DFT results

r2SCAN+SOC gives N3TaTiV in P-6, No. 174 a theoretical band gap of 0.00 eV.